r2SCAN+rVV10 gives a substrate-free ZrO2 film 5 cation layers thick, cut parallel to the (-111) plane of the monoclinic P21/c crystal (after adsorption of 4 HF per 44 Å² on each of the two surfaces) (remark: not checked against measurements) a mean d(cation–F) for 1-coordinate F at the surface of 2.02 Å, a mean Bader charge on surface fluorine atoms coordinated to 1 cation of -0.75 e, an average bond length of 2-fold coordinated surface F of 2.21 Å, an average Bader charge of 2-fold coordinated surface F of -0.77 e, an average bond length of 3-fold coordinated surface F of 2.27 Å and an average Bader charge of 3-fold coordinated surface F of -0.79 e.